We ran BEEF-vdW on LaAuZn2 (001) (Cmcm) (13.5 Å thick layer) (remark: doubtful: it includes the strain energy of another functional's geometry) and found that its surface energy is 0.95 J/m2.